Computed values

RuAgCu2 in P4/mmm | r²SCAN | formation enthalpy 0.32 eV per atom
ordered Rb0.75Na0.25Br in Pm-3m | PBEsol | ρ 3.322 g/cc | mean distance to the closest neighbouring atom 3.345 angstrom | unit-cell parameter a 6.690 angstrom | average nearest-neighbor distance around Na (CN = 6) 3.345 angstrom | average nearest-neighbor distance around Rb (CN = 6) 3.345 angstrom
ScTiN2 in P4/mmm | PET-OMAD-S (machine-learned potential) | modulus of rigidity (Hill average) 175.9 GPa | Young's modulus (Voigt–Reuss–Hill average) 421.3 GPa | Γ-point frequency of the computational cell's topmost phonon branch 615.0 1/cm | alloy formation enthalpy from the Fm-3m parent compounds TiN and ScN 21.90 meV/atom | Hill-averaged Poisson ratio 0.197 | polycrystalline longitudinal elastic wave velocity vl 9.700 km/s
lithium phosphide in Fm-3m | revPBE+D3(BJ)+SOC | direction-averaged hole mass mh (harmonic mean) 0.405 mₑ